With r2SCAN + T-matrix and Boltzmann transport, we obtain for silver at a substitutional site in cubic diamond (C) (1×10^20 uncharged defects per cm³, each with 3 unpaired electrons) (remark: this method missed its lab check; leaves out scattering by the defect's spin or reorientation) a lattice contribution to thermal conductivity at 300 K including boundary scattering with Lb = 20 nm of 62.7 W m-1 K-1, a lattice contribution to thermal conductivity at 300 K including boundary scattering with Lb = 100 nm of 172 W m-1 K-1 and a lattice contribution to thermal conductivity at 300 K including boundary scattering with Lb = 1000 nm of 329 W m-1 K-1.

Calculations on an O atom (bonded to 2 In and 3 Zn; to 2 In and 2 Zn without the defect; 3.77 Å from the defect) at interstitial H (charge -1; as H on metal; nearest metals Zn at 1.5 Å, In at 2.0 Å, In at 3.3 Å, Zn at 3.6 Å and In at 3.7 Å) in amorphous oxide with a metal composition of In:Ga:Zn = 1:1:2 with DFT-r2SCAN (remark: such values missed their lab check; a learned potential made the glass; usually not the lowest form at this charge; includes a lasting rearrangement of the glass) yield a ¹⁷O C_Q of 3.45 MHz and an electric-field-gradient (EFG) asymmetry η of 0.41.